Calculated properties

[one-shot HSE06 on r2SCAN+rVV10 orbitals and geometries] free-standing (010) slab of polar orthorhombic (Pca21) HfO₂ with 4 cation layers, bare slab, in-plane cell relaxed, areas taken before relaxation, polar axis [001] (remark: this method missed its lab check; the k-mesh can miss a band edge): mean bulk-based ionization potential (IP) of the top and bottom surfaces = 8.75 eV
[r2SCAN+rVV10] freestanding ZrO₂ membrane with (001) faces and 6 cation layers, derived from the monoclinic P21/c polymorph, with 2 adsorbed H₂O per face in a 27 Å² surface unit cell (remark: the same calculation in HSE06 missed its lab check; sensitive to the arrangement of H; the k-mesh can miss a band edge): mean bulk-based ionization potential (IP) of the top and bottom surfaces = 6.39 eV
[HSE06 on r2SCAN+rVV10 geometries] a free-standing (101) film of 5 cation layers cut from polar orthorhombic (Pca21) Hf0.5Zr0.5O2, polar axis c, Hf and Zr in alternate planes, bare (remark: not checked against measurements; it may have no barrier to the lower form; only metastable; the k-mesh can miss a band edge): ionization energy at the positive polar face = 6.26 eV, IP (P⁻ surface) = 7.35 eV, EA (positive polar face) = 1.53 eV, EA (negative polar face) = 2.62 eV, calculated E_gap (counting any surface states) = 4.73 eV